Computed values

With DFT-r2SCAN, we obtain for Sc₈P₃NSe₃ (No. 166) a R at λ = 450 nm of 31 %, a R at λ = 550 nm of 26 %, a R at λ = 633 nm of 29 % and a R at λ = 650 nm of 29 %. Calculations on Co₂NbHf₂ (No. 71) with DFT-r2SCAN yield a R at λ = 450 nm of 57 %, a R at λ = 550 nm of 62 %, a R at λ = 633 nm of 62 % and a R at λ = 650 nm of 62 %. Calculations on Sr3Ir8B6 (Fmmm) with DFT-r2SCAN yield a R at λ = 450 nm of 43 %, a R at λ = 550 nm of 47 %, a R at λ = 633 nm of 49 % and a R at λ = 650 nm of 49 %. Calculations on AlCo₂ScC (No. 63) with DFT-r2SCAN yield a R at λ = 450 nm of 46 %, a R at λ = 550 nm of 51 %, a R at λ = 633 nm of 50 % and a R at λ = 650 nm of 51 %. Calculations on RhRu₂YC (No. 123) with DFT-r2SCAN yield a R at λ = 450 nm of 50 %, a R at λ = 550 nm of 51 %, a R at λ = 633 nm of 48 % and a R at λ = 650 nm of 47 %. With DFT-r2SCAN, we obtain for BaMg5Si2 (Immm) a R at λ = 450 nm of 58 %, a R at λ = 550 nm of 55 %, a R at λ = 633 nm of 52 % and a R at λ = 650 nm of 51 %. With r2SCAN+rVV10, we obtain for SnLa₅Sb₄ (No. 87) a R at λ = 450 nm of 35 %, a R at λ = 550 nm of 32 %, a R at λ = 633 nm of 33 % and a R at λ = 650 nm of 33 %. Calculations on Mg₃Ca₂Si₄ (No. 12) with DFT-r2SCAN yield a R at λ = 450 nm of 48 %, a R at λ = 550 nm of 46 %, a R at λ = 633 nm of 45 % and a R at λ = 650 nm of 44 %. With DFT-r2SCAN, we obtain for FeGa (R-3m) a R at λ = 450 nm of 52 %, a R at λ = 550 nm of 60 %, a R at λ = 633 nm of 62 % and a R at λ = 650 nm of 62 %. Calculations on PdY₂As₂ (No. 186) with DFT-r2SCAN yield a R at λ = 450 nm of 40 %, a R at λ = 550 nm of 41 %, a R at λ = 633 nm of 49 % and a R at λ = 650 nm of 50 %. With DFT-r2SCAN, we obtain for Sn₂Pd₄LaSr (No. 187) a R at λ = 450 nm of 35 %, a R at λ = 550 nm of 38 %, a R at λ = 633 nm of 46 % and a R at λ = 650 nm of 50 %. With DFT-r2SCAN, we obtain for ZnCu₃Ge (No. 2) a R at λ = 450 nm of 63 %, a R at λ = 550 nm of 70 %, a R at λ = 633 nm of 73 % and a R at λ = 650 nm of 73 %. Calculations on Mo₁₃Ta₃ (No. 38) with DFT-r2SCAN yield a R at λ = 450 nm of 59 %, a R at λ = 550 nm of 58 %, a R at λ = 633 nm of 59 % and a R at λ = 650 nm of 60 %. With DFT-r2SCAN, we obtain for Be₁₃Pr (No. 226) a R at λ = 450 nm of 42 %, a R at λ = 550 nm of 45 %, a R at λ = 633 nm of 46 % and a R at λ = 650 nm of 46 %. With DFT-r2SCAN, we obtain for LaMgCu2Si2 (P-3m1) a R at λ = 450 nm of 46 %, a R at λ = 550 nm of 45 %, a R at λ = 633 nm of 45 % and a R at λ = 650 nm of 46 %. With DFT-r2SCAN, we obtain for Al₂Ir₃Nb (No. 123) a R at λ = 450 nm of 48 %, a R at λ = 550 nm of 51 %, a R at λ = 633 nm of 48 % and a R at λ = 650 nm of 48 %. Calculations on Nb₃MnMg₄N₈ (No. 166) with DFT-r2SCAN yield a R at λ = 450 nm of 29 %, a R at λ = 550 nm of 20 %, a R at λ = 633 nm of 25 % and a R at λ = 650 nm of 23 %. With DFT-r2SCAN, we obtain for Ga₂YCa (No. 225) a R at λ = 450 nm of 67 %, a R at λ = 550 nm of 61 %, a R at λ = 633 nm of 53 % and a R at λ = 650 nm of 51 %. Calculations on AlNiYb (No. 189) with DFT-r2SCAN yield a R at λ = 450 nm of 54 %, a R at λ = 550 nm of 56 %, a R at λ = 633 nm of 59 % and a R at λ = 650 nm of 59 %. Calculations on CoYGe₃ (No. 65) with DFT-r2SCAN yield a R at λ = 450 nm of 46 %, a R at λ = 550 nm of 48 %, a R at λ = 633 nm of 46 % and a R at λ = 650 nm of 46 %. With DFT-r2SCAN, we obtain for Ag₂ScY (No. 123) a R at λ = 450 nm of 34 %, a R at λ = 550 nm of 40 %, a R at λ = 633 nm of 51 % and a R at λ = 650 nm of 53 %. With r2SCAN+rVV10, we obtain for Y₆SiTe₃S₂ (No. 12) a R at λ = 450 nm of 28 %, a R at λ = 550 nm of 30 %, a R at λ = 633 nm of 33 % and a R at λ = 650 nm of 33 %. With DFT-r2SCAN, we obtain for Sc3Co2Si7 (Cmmm) a R at λ = 450 nm of 51 %, a R at λ = 550 nm of 53 %, a R at λ = 633 nm of 57 % and a R at λ = 650 nm of 56 %. Calculations on Au₃Y₂La (No. 123) with DFT-r2SCAN yield a R at λ = 450 nm of 37 %, a R at λ = 550 nm of 56 %, a R at λ = 633 nm of 53 % and a R at λ = 650 nm of 55 %.